{"compound": "amorphous HfO₂ with 6.7 OH/nm²", "system": "reaction O-H* + SiH3Cl → O-SiH3* + HCl, 1.19 nm² supercell", "method": "r2SCAN+rVV10", "remark": "one patch of a glass that a learned potential made; other bonds change too", "length of the new Si-O bond in the product [Å]": 1.62}
{"compound": "clean Cu(111)", "system": "reaction Ru(acac)2(CO)2 → Ru(acac)(CO)2* + acac* (Ru(acac)2(CO)2 = bis(acetylacetonato)dicarbonylruthenium), 1.48 nm² supercell", "method": "RPBE//r2SCAN+rVV10", "remark": "r2SCAN+rVV10 missed its lab check on barriers; a higher saddle may lie on the way; the adsorbed molecule has a nearly broken bond", "activation barrier (from the adsorbed state) [eV]": 0.26}
{"compound": "hydroxylated hexagonal La2O3(0001), with 10.0 OH per nm²", "system": "RuO4 adsorbed, 1.20 nm² cell", "method": "transition-state theory on rev-vdW-DF2//r2SCAN+rVV10", "remark": "not checked against measurements; an electron probably moves on adsorption; its electronic state is in doubt; the slab has a lower form; the surface has many forms, and lower ones may exist", "Arrhenius activation energy of molecular desorption (250 °C) [eV]": 0.72, "log10 of the rate constant of molecular desorption in s⁻¹ (150 °C)": 7.6, "log10 of the rate constant of molecular desorption in s⁻¹ (250 °C)": 9.3, "log10 of the rate constant of molecular desorption in s⁻¹ (350 °C)": 10.4, "log10 of the rate constant of molecular desorption in s⁻¹ (450 °C)": 11.1}
{"compound": "bare TiN(100)", "system": "reaction Ru(chd)(CO)3 → Ru(chd)(CO)2* + CO* (Ru(chd)(CO)3 = tricarbonyl(1,3-cyclohexadiene)ruthenium) at a full inhibitor layer of aniline (bound by aniline → C6H6N* + ½ H2; 4.5 per nm²), 1.78 nm² cell", "method": "optB88-vdW//r2SCAN+rVV10", "remark": "not checked against measurements; from a constrained structure, not a true saddle", "transition-state energy (relative to the separated reactants) [eV]": 3.98, "activation barrier (from the adsorbed state) [eV]": 4.60, "shift of the transition-state energy by the inhibitor (inhibited less uninhibited surface, each at its best site) [eV]": 4.73}
{"compound": "amorphous TiO2 with 4.1 OH per nm², carrying the product of O-H* + Ru(chd)(CO)3 → O-Ru(CO)3(chd·H)*", "system": "reaction Ru(CO)3(chd·H)* + H2 → RuH(CO)3(chd·H)* + H* (with that H on an atom that held the fragment), 1.46 nm² supercell", "method": "optB88-vdW//r2SCAN+rVV10", "remark": "not checked against measurements; one patch of a glass that a learned potential made; the saddle may be that of another motion", "activation barrier (from the adsorbed state) [eV]": 1.14, "transition-state energy (relative to the separated reactants) [eV]": 1.01}
{"compound": "NH₂-functionalized α-cristobalite SiO₂(101) (4.9 groups nm⁻²)", "system": "reaction N-H* + Hf(MeCp)2Me(OMe) → N-Hf(MeCp)2Me* + MeOH (Hf(MeCp)2Me(OMe) = methoxo(methyl)bis(methylcyclopentadienyl)hafnium), surface cell area 1.63 nm², p = 10 Pa", "method": "transition-state theory on ωB97M-V//r2SCAN+rVV10", "remark": "r2SCAN+rVV10 missed its lab check on sticking probabilities; the slab has a lower form; the surface is metastable, as it has a lower form", "log10 of the net rate per site in s⁻¹, ignoring competing reactions (150 °C)": -7.4, "log10 of the net rate per site in s⁻¹, ignoring competing reactions (250 °C)": -6.9, "log10 of the net rate per site in s⁻¹, ignoring competing reactions (350 °C)": -6.6, "log10 of the net rate per site in s⁻¹, ignoring competing reactions (450 °C)": -6.3}
{"compound": "Si(100)-(2×1), with one H on each dimer atom", "system": "bis(acetylacetonato)dioxomolybdenum adsorbed, 2.36 nm² cell", "method": "optB88-vdW//r2SCAN+rVV10", "remark": "not checked against measurements", "molecular adsorption energy (negative if bound) [eV]": -1.01}
{"compound": "Si₀.₅Ge₀.₅(100) with OH on each dimer's Si and H on its Ge, on alternate sides of the row", "system": "reaction MoF6 → MoF6* (in which the surface's Si-Ge bond parts), surface cell area 1.22 nm², p = 10 Pa", "method": "transition-state theory on r2SCAN+rVV10", "remark": "this method missed its lab check on sticking probabilities; a spin crossing wasn't calculated; an electron probably moves on adsorption; its electronic state is in doubt; one random arrangement of the alloy; the path was followed in a higher electronic state; with estimated vibrations", "Arrhenius activation energy of the reaction from the adsorbed state (250 °C) [eV]": 0.61, "log10 of the prefactor of the reaction from the adsorbed state in s⁻¹ (250 °C)": 12.3, "log10 of the rate constant of the reaction from the adsorbed state in s⁻¹ (250 °C)": 6.4}
{"compound": "hydroxylated wurtzite ZnO(0001), with 5.6 bridging OH per nm²", "system": "tetrakis(dimethylamido)hafnium adsorbed on a full inhibitor layer of aniline (bound by aniline + OH* → C6H6N* + H2O; 4.9 per nm²), less one molecule per cell,, 1.44 nm² cell, gas at 10 Pa", "method": "transition-state theory on optB88-vdW//r2SCAN+rVV10", "remark": "not checked against measurements; the polar slab has an unscreened field; with estimated vibrations", "log10 of the equilibrium fractional coverage by the intact molecule, ignoring reactions (250 °C)": -7.2}
{"compound": "bare NiSi(010), in the setting Pnma, whose b is the shortest axis", "system": "reaction Ru(tmm)(CO)3 → Ru(tmm)(CO)2* + CO* (Ru(tmm)(CO)3 = tricarbonyl(trimethylenemethane)ruthenium) at a full inhibitor layer of butanethiol (bound by BuSH → C4H9S* + H*; 4.4 per nm²), 1.13 nm² cell", "method": "r2SCAN+rVV10", "remark": "not checked against measurements; the slab has a lower form", "transition-state energy (relative to the separated reactants) [eV]": 1.71, "activation barrier (from the adsorbed state) [eV]": 2.30, "shift of the transition-state energy by the inhibitor (inhibited less uninhibited surface, each at its best site) [eV]": 3.19, "reaction energy (from the separated reactants to the adsorbed products) [eV]": 1.42}
{"compound": "clean Ru(101̄0)", "system": "reaction [C6H6N]* + MoCl5 → Cl* + [C6H6N]MoCl4* at a full inhibitor layer of aniline (bound by aniline → C6H6N* + ½ H2; 3.3 per nm²), 0.92 nm² supercell", "method": "r2SCAN+rVV10", "remark": "not checked against measurements; r2SCAN+rVV10's magnetism here may be an artefact", "reaction energy (from the separated reactants to the adsorbed products) [eV]": -1.84}
{"compound": "amorphous Si3N4 with 4.3 NH2 and 4.3 NH per nm², carrying the product of N-H* + Ru(acac)2(CO)2 → N-Ru(acac)(CO)2* + Hacac", "system": "reaction Ru(acac)(CO)2* + H2 → RuH(CO)2* + Hacac, surface cell area 2.33 nm², p = 10 Pa", "method": "transition-state theory on ωB97M-V//r2SCAN+rVV10", "remark": "not checked against measurements; its edge-sharing tetrahedra may be unusually reactive; one patch of a glass that a learned potential made; the precursor's own reaction is doubtful; the slab has a lower form", "Arrhenius activation energy of the reaction from the adsorbed state (250 °C) [eV]": 1.21, "log10 of the rate constant of the reaction from the adsorbed state in s⁻¹ (250 °C)": 0.9, "log10 of the reverse rate constant in s⁻¹ (250 °C)": 6.4, "log10 of the reaction probability per collision (250 °C)": -9.5}
{"compound": "distorted cubic TaN(100), bare", "system": "reaction Ru(EtCp)(dmpd) → C14H19Ru* + H* (by C-H scission, on the surface's metal atoms; Ru(EtCp)(dmpd) = (2,4-dimethylpentadienyl)(ethylcyclopentadienyl)ruthenium), 1.54 nm² supercell", "method": "r2SCAN+rVV10", "remark": "this method missed its lab check on barriers; a higher saddle may lie on the way; a structure isn't fully relaxed; its electronic state is in doubt; other bonds change too; the ideal slab's distortion is peculiar to this cell", "transition-state energy (relative to the separated reactants) [eV]": -1.80}
{"compound": "clean W(110)", "system": "H2O adsorbed on a full inhibitor layer of trimethylamine (bound by NMe3 → C3H8N* + ½ H2; 3.4 per nm²), 1.48 nm² supercell", "method": "optB88-vdW//r2SCAN+rVV10", "remark": "r2SCAN+rVV10 missed its lab check on layers' densities and losses", "molecular adsorption energy (negative if bound) [eV]": -0.23}
{"compound": "clean (001) surface of C54-type TiSi₂", "system": "H2 adsorbed on a full inhibitor layer of bis(dimethylamino)dimethylsilane (bound by SiMe2(NMe2)2 → SiC4H12N* + C2H6N*; 1.3 per nm²), 1.57 nm² supercell", "method": "r2SCAN+rVV10", "remark": "the slab has a lower form", "change in the cell's dipole moment on adsorption (positive if its positive end points outward) [e Å]": -0.01, "change in work function on adsorption [eV]": 0.00, "zero-point correction to the adsorption energy [eV]": 0.13}
{"compound": "Ge(100)-(2×1), with one H on each dimer atom", "system": "reaction Ge-H* + B2H6 → Ge-B2H5* + H2, 1.28 nm² cell, gas at 10 Pa", "method": "transition-state theory on HSE06-D3(BJ)//r2SCAN+rVV10", "remark": "not checked against measurements; other bonds change too", "log10 of the rate constant of desorption of the gaseous product in s⁻¹ (250 °C)": 12.2}
{"compound": "wurtzite CoO(0001) with 5.7 bridging OH per nm² (a model of native cobalt oxide)", "system": "reaction Ru(tmm)(CO)3 → Ru(tmm)(CO)2* + CO (Ru(tmm)(CO)3 = tricarbonyl(trimethylenemethane)ruthenium) at a full inhibitor layer of butylphosphonic acid (bound by BuPO3H2 → PC4H10O3* + H*; 2.8 per nm²), less one molecule per cell,, surface cell area 1.40 nm², p = 10 Pa", "method": "transition-state theory on r2SCAN+rVV10", "remark": "not checked against measurements; a product has no bond to the surface, and might desorb; an unconfirmed saddle; the separated products may be too high; with estimated vibrations", "log10 of the net rate per site in s⁻¹, ignoring competing reactions (150 °C)": -10.3, "log10 of the net rate per site in s⁻¹, ignoring competing reactions (250 °C)": -8.4, "log10 of the net rate per site in s⁻¹, ignoring competing reactions (350 °C)": -7.1}
{"compound": "amorphous Al2O3 with 7.2 F per nm²", "system": "(1-ethyl-1,4-cyclohexadiene)(ethylbenzene)ruthenium adsorbed, 1.11 nm² cell", "method": "rev-vdW-DF2//r2SCAN+rVV10", "remark": "not checked against measurements; one patch of a glass that a learned potential made; the slab has a lower form", "molecular adsorption energy (negative if bound) [eV]": -1.30}
{"compound": "bare NiAl(110)", "system": "reaction MoF6 → MoF5* + F*, 0.92 nm² cell", "method": "RPBE//r2SCAN+rVV10", "remark": "r2SCAN+rVV10 missed its lab check on barriers; a higher saddle may lie on the way; a lower path may exist; other bonds change too", "transition-state energy (relative to the separated reactants) [eV]": -1.18}
{"compound": "hydroxylated monoclinic ZrO₂(1̄11) with 4.5 bridging OH nm⁻²", "system": "reaction [C4H10O3P]H* + Hf(NMe2)4 → [C4H10O3P]Hf(NMe2)3* + HNMe2 (Hf(NMe2)4 = tetrakis(dimethylamido)hafnium) at a full inhibitor layer of butylphosphonic acid (bound by BuPO3H2 + OH* → PC4H10O3* + H2O; 4.5 per nm²), less one molecule per cell,, 1.33 nm² supercell", "method": "HSE06-D3(BJ)//r2SCAN+rVV10", "remark": "not checked against measurements; the reference layer relaxed to a lower form; the top may be a constrained point on the way into the layer", "transition-state energy (relative to the separated reactants) [eV]": -0.65, "activation barrier (from the adsorbed state) [eV]": 0.25}
{"compound": "clean Co(0001)", "system": "reaction Ru(tmm)(CO)3 → Ru(tmm)(CO)3* (between the inhibitors; Ru(tmm)(CO)3 = tricarbonyl(trimethylenemethane)ruthenium) at a full inhibitor layer of trimethoxy(propyl)silane (bound by Si(nPr)(OMe)3 → SiC6H15O3* + ½ H2; 1.4 per nm²), surface cell area 1.47 nm², p = 10 Pa", "method": "transition-state theory on rev-vdW-DF2//r2SCAN+rVV10", "remark": "not checked against measurements; from a constrained structure, not a true saddle; the top may be a constrained point on the way into the layer; with estimated vibrations", "log10 of the rate constant of the reaction from the adsorbed state in s⁻¹ (250 °C)": 7.3}
{"compound": "amorphous MoO3 with 4.1 OH per nm² (a model of molybdenum's native oxide)", "system": "reaction O-H* + Ru(PhEt)(Et-chd) → O-Ru(PhEt)(Et-chd·H)* (Ru(PhEt)(Et-chd) = (1-ethyl-1,4-cyclohexadiene)(ethylbenzene)ruthenium), 1.46 nm² cell", "method": "optB88-vdW//r2SCAN+rVV10", "remark": "not checked against measurements; one patch of a glass that a learned potential made", "reaction energy (from the separated reactants to the adsorbed products, with the surface annealed) [eV]": -1.95}
{"compound": "clean Pt(111)", "system": "H2O adsorbed on a full inhibitor layer of acetylacetone (enol) (bound by Hacac → C5H7O2* + ½ H2; 2.4 per nm²), 1.67 nm² supercell", "method": "RPBE//r2SCAN+rVV10", "remark": "r2SCAN+rVV10 missed its lab check on layers' densities and losses", "molecular adsorption energy (negative if bound) [eV]": 0.16}
{"compound": "amorphous Si₂N₂O slab bearing NH₂ (1.7 nm⁻²), OH (3.4 nm⁻²) and NH (3.4 nm⁻²)", "system": "reaction N-H* + Ru(PhEt)(Et-chd) → N-Ru(PhEt)(Et-chd·H)* (Ru(PhEt)(Et-chd) = (1-ethyl-1,4-cyclohexadiene)(ethylbenzene)ruthenium), surface cell area 1.18 nm², p = 10 Pa", "method": "transition-state theory on rev-vdW-DF2//r2SCAN+rVV10", "remark": "this method missed its lab check on sticking probabilities; a lower path may exist; its edge-sharing tetrahedra may be unusually reactive; one patch of a glass that a learned potential made; the product can fall back, so it assumes a further step that takes 1 s; the slab has a lower form; with estimated vibrations", "log10 of the net rate per site in s⁻¹, ignoring competing reactions (150 °C)": -23.2, "log10 of the net rate per site in s⁻¹, ignoring competing reactions (250 °C)": -21.8, "log10 of the net rate per site in s⁻¹, ignoring competing reactions (350 °C)": -20.9, "log10 of the net rate per site in s⁻¹, ignoring competing reactions (450 °C)": -20.3}
{"compound": "clean Rh(111)", "system": "reaction Ru(EtCp)2 → C14H17Ru* + H* (by C-H scission; Ru(EtCp)2 = bis(ethylcyclopentadienyl)ruthenium) at a full inhibitor layer of aniline (bound by aniline → C6H6N* + ½ H2; 3.0 per nm²), less one molecule per cell,, 0.99 nm² supercell", "method": "r2SCAN+rVV10", "remark": "not checked against measurements; r2SCAN+rVV10's magnetism here may be an artefact", "transition-state energy (relative to the separated reactants) [eV]": -0.77, "activation barrier (from the adsorbed state) [eV]": 0.40, "shift of the transition-state energy by the inhibitor (inhibited less uninhibited surface, each at its best site) [eV]": 1.09, "reaction energy (from the separated reactants to the adsorbed products) [eV]": -1.36}